Calculated properties

Within MACE-MPA-0 (machine-learned potential), tetragonal ScCoAl5 (space group P4/mmm) is found to have a formation energy per atom of -0.5 eV atom⁻¹.
Within DFT (LDA), hexagonal CaAuSb (space group P6_3mc) (remark: doubtful: it includes the strain energy of another functional's geometry) is found to have a formation energy per atom of -0.9 eV atom⁻¹.
Within SCAN, hexagonal CaCuAl (space group P-62m) (remark: doubtful: it includes the strain energy of another functional's geometry) is found to have a formation energy per atom of -0.3 eV atom⁻¹.
Within DFT-PBEsol, orthorhombic Sr3Ga2SnPb (space group Imm2) is found to have a formation energy per atom of -0.6 eV atom⁻¹.
Within DFT-r2SCAN, cubic LaSn2 (space group Fd-3m) is found to have a formation energy per atom of -0.5 eV atom⁻¹.
Within vdW-DF3-opt2, BeZn4S4Te (space group R3m) is found to have a formation energy per atom of -0.8 eV atom⁻¹.
orthorhombic In2Ga3BP6 (space group Pmm2) was studied in rev-vdW-DF2 (remark: doubtful: it includes the strain energy of another functional's geometry), where its formation energy per atom equals -0.2 eV atom⁻¹.
PtIrNi2Si2 (space group P3m1) was studied in N12 (remark: doubtful: it relaxed to a cell whose proportions differ from the given one's by over 8%), where its formation energy per atom equals -0.6 eV atom⁻¹.
Within rMS-RPBEl, monoclinic ScGaAu2O6 (space group P2/m) (remark: doubtful: it includes the strain energy of another functional's geometry) is found to have a formation energy per atom of -1.2 eV atom⁻¹.
monoclinic Al3GaN3P (space group Cm) was studied in PET-MAD-S 1.6 (machine-learned potential), where its formation energy per atom equals -0.9 eV atom⁻¹.
Within LAK, orthorhombic Ga4AlSb5 (space group Imm2) (remark: doubtful: it includes the strain energy of another functional's geometry) is found to have a formation energy per atom of -0.3 eV atom⁻¹.
monoclinic In3Ga3Sb2AsP3 (space group Cm) was studied in r²SCAN+D3(BJ)-ATM, where its formation energy per atom equals -0.3 eV atom⁻¹.
trigonal PtAgCu (space group P3m1) was studied in r²SCAN+D3(BJ), where its formation energy per atom equals 0.0 eV atom⁻¹.
rhombohedral MgInAlO4 (space group R3m) was studied in AM05 (remark: doubtful: it includes the strain energy of another functional's geometry), where its formation energy per atom equals -2.4 eV atom⁻¹.
Within PET-OMAD-S (machine-learned potential), monoclinic Al5Sb2As3 (space group Cm) is found to have a formation energy per atom of -0.3 eV atom⁻¹.
Within PET-OMat-S (machine-learned potential), cubic CeAu2Cd (space group Fm-3m) is found to have a formation energy per atom of -0.6 eV atom⁻¹.